Simulation summary

| Formula | Symmetry | System | Method | Remark | Result |
|---|---|---|---|---|---|
| Ti3NbAlCo | #38 | - | PET-OMat-S (machine-learned potential) | - | shear modulus (Hill average) 36.43 GPa; Young's modulus (Hill average) 99.49 GPa; Poisson's ratio (Hill average) 0.365; longitudinal speed of sound in a polycrystal 5.494 km/s; transverse speed of sound in a polycrystal 2.530 km/s; elastic Debye temperature 339.1 K |
| VIrSi | P-62m | - | MACE-MPA-0 (machine-learned potential) | - | shear modulus (Hill average) 98.93 GPa; Young's modulus (Hill average) 258.3 GPa; elastic constant C11 353.8 GPa; elastic constant C12 144.0 GPa; elastic constant C13 175.0 GPa; elastic constant C33 296.2 GPa |
| MgTiCl6 | #148 | - | DFT-PBEsol | - | shear modulus (Hill average) 20.72 GPa; Young's modulus (Hill average) 48.94 GPa; elastic constant C11 46.59 GPa; elastic constant C12 5.00 GPa; elastic constant C13 17.67 GPa |
| Co6NiTa2Si2 | P3m1 | - | SevenNet-l3i5 (machine-learned potential) | - | shear modulus (Hill average) 42.56 GPa; Young's modulus (Hill average) 119.8 GPa; elastic constant C11 307.8 GPa; elastic constant C12 231.8 GPa; elastic constant C13 133.9 GPa; elastic constant C33 336.9 GPa |
| Nb2Cu3 | P4/nmm | - | PET-OMat-S (machine-learned potential) | - | shear modulus (Hill average) 39.10 GPa; Young's modulus (Hill average) 107.9 GPa; elastic constant C11 210.7 GPa; elastic constant C12 115.4 GPa; elastic constant C13 132.5 GPa; elastic constant C33 174.2 GPa |
| In4NSb3 | #121 | - | PET-OMAD-S (machine-learned potential) | - | shear modulus (Hill average) 21.69 GPa; Young's modulus (Hill average) 57.31 GPa; elastic constant C11 76.72 GPa; elastic constant C12 43.15 GPa; elastic constant C13 43.38 GPa; elastic constant C33 68.54 GPa |
| ordered Hf1.5Zr0.5InC | #164 | P-3m1 site ordering, fraction of unlike pairs = 17% | PET-OMat-S (machine-learned potential) | - | shear modulus (Hill average) 80.53 GPa; Young's modulus (Hill average) 197.9 GPa; highest zone-centre vibration of the computed cell 589.4 cm⁻¹; energy relative to the P3m1 order 0.070 meV/atom; Poisson's ratio (Hill average) 0.229; longitudinal speed of sound in a polycrystal 4.742 km/s |
| Sn2Ge3C | P3m1 | - | MACE-MPA-0 (machine-learned potential) | - | shear modulus (Hill average) 22.85 GPa; Young's modulus (Hill average) 61.03 GPa; elastic constant C11 88.59 GPa; elastic constant C12 47.77 GPa; elastic constant C13 41.31 GPa; elastic constant C33 121.8 GPa |
| MnFe6Ni | #25 | - | MEAM (force field) | - | shear modulus (Hill average) 72.58 GPa; Young's modulus (Hill average) 190.4 GPa; Poisson's ratio (Hill average) 0.311; longitudinal speed of sound in a polycrystal 5.787 km/s; transverse speed of sound in a polycrystal 3.028 km/s; elastic Debye temperature 443.4 K |
| RbCaSbCl6 | #149 | - | DFT-r2SCAN | - | shear modulus (Hill average) 5.19 GPa; Young's modulus (Hill average) 13.87 GPa; elastic constant C11 28.96 GPa; elastic constant C12 18.20 GPa; elastic constant C13 10.39 GPa |
| YSi2 (yttrium disilicide) | #12 | - | PET-MAD-S 1.6 (machine-learned potential) | - | shear modulus (Hill average) 42.41 GPa; Young's modulus (Hill average) 108.8 GPa; energy relative to the I41/amd structure -8.02 meV/atom; Poisson's ratio (Hill average) 0.283; longitudinal speed of sound in a polycrystal 5.885 km/s; transverse speed of sound in a polycrystal 3.239 km/s |
| Ti2CuAl | #47 | - | PET-OMat-S (machine-learned potential) | - | shear modulus (Hill average) 54.44 GPa; Young's modulus (Hill average) 141.0 GPa; Poisson's ratio (Hill average) 0.295; longitudinal speed of sound in a polycrystal 6.066 km/s; transverse speed of sound in a polycrystal 3.272 km/s; elastic Debye temperature 438.9 K |
| BaTl2Se2O8 | R-3m | - | DFT-PBEsol | - | shear modulus (Hill average) 7.89 GPa; Young's modulus (Hill average) 22.09 GPa; elastic constant C11 46.69 GPa; elastic constant C12 39.26 GPa; elastic constant C13 26.64 GPa |
| Ag3AsS3Te | #160 | - | PET-MAD-S 1.6 (machine-learned potential) | doubtful: it relaxed to a cell whose proportions differ from the given one's by over 8% | shear modulus (Hill average) 3.76 GPa; Young's modulus (Hill average) 10.18 GPa; elastic constant C11 36.90 GPa; elastic constant C12 17.11 GPa; elastic constant C13 8.99 GPa; elastic constant C33 6.67 GPa |
| Na3BiSe4 | #65 | - | PET-OMAD-S (machine-learned potential) | - | shear modulus (Hill average) 14.48 GPa; Young's modulus (Hill average) 37.32 GPa; Poisson's ratio (Hill average) 0.289; longitudinal speed of sound in a polycrystal 3.152 km/s; transverse speed of sound in a polycrystal 1.718 km/s; elastic Debye temperature 194.8 K |
| LiCoN | #31 | - | SevenNet-0 (machine-learned potential) | - | shear modulus (Hill average) 31.01 GPa; Young's modulus (Hill average) 85.02 GPa; Poisson's ratio (Hill average) 0.371; longitudinal speed of sound in a polycrystal 5.714 km/s; transverse speed of sound in a polycrystal 2.589 km/s; elastic Debye temperature 409.5 K |
| MgHf3N4 | #139 | - | MACE-MPA-0 (machine-learned potential) | - | shear modulus (Hill average) 138.8 GPa; Young's modulus (Hill average) 348.0 GPa; elastic constant C11 435.3 GPa; elastic constant C12 139.1 GPa; elastic constant C13 139.3 GPa; elastic constant C33 407.7 GPa |
| RbAgC2 | P42/mmc | on the lattice of CsAgC2 | PET-OMAD-S (machine-learned potential) | - | shear modulus (Hill average) 10.18 GPa; Young's modulus (Hill average) 26.49 GPa; elastic constant C11 137.6 GPa; elastic constant C12 2.61 GPa; elastic constant C13 3.86 GPa; elastic constant C33 11.14 GPa |
| ordered In0.25Al0.75P0.25As0.75 | #25 | - | MACE-MPA-0 (machine-learned potential) | - | shear modulus (Hill average) 32.65 GPa; Young's modulus (Hill average) 85.70 GPa; Poisson's ratio (Hill average) 0.312; Vickers hardness (empirical estimate) 4.930 GPa; longitudinal speed of sound in a polycrystal 5.537 km/s; transverse speed of sound in a polycrystal 2.892 km/s |
| Li2CdSiSe2Te2 | Fmm2 | - | SG4 | - | shear modulus (Hill average) 11.54 GPa; Young's modulus (Hill average) 30.89 GPa; Poisson's ratio (Hill average) 0.339; longitudinal speed of sound in a polycrystal 3.251 km/s; transverse speed of sound in a polycrystal 1.606 km/s |
| TiPtSi | #189 | - | SevenNet-l3i5 (machine-learned potential) | - | shear modulus (Hill average) 64.75 GPa; Young's modulus (Hill average) 173.8 GPa; elastic constant C11 257.9 GPa; elastic constant C12 140.8 GPa; elastic constant C13 147.0 GPa; elastic constant C33 259.7 GPa |
| Fe2AlGe | #139 | - | PET-OMat-S (machine-learned potential) | - | shear modulus (Hill average) 92.93 GPa; Young's modulus (Hill average) 237.2 GPa; highest zone-centre vibration of the computed cell 367.5 cm⁻¹; energy relative to the P4/mmm order with 67% unlike pairs -13.53 meV/atom; Poisson's ratio (Hill average) 0.276; longitudinal speed of sound in a polycrystal 6.352 km/s |
| IrCo2NiAl4 | #166 | - | MACE-MPA-0 (machine-learned potential) | - | shear modulus (Hill average) 89.45 GPa; Young's modulus (Hill average) 232.6 GPa; elastic constant C11 333.5 GPa; elastic constant C12 129.7 GPa; elastic constant C13 112.2 GPa; elastic constant C33 368.9 GPa |
| Mo6SnPb | #123 | - | PET-MAD-S 1.6 (machine-learned potential) | - | shear modulus (Hill average) 63.12 GPa; Young's modulus (Hill average) 171.3 GPa; elastic constant C11 290.2 GPa; elastic constant C12 150.1 GPa; elastic constant C13 155.8 GPa; elastic constant C33 292.7 GPa |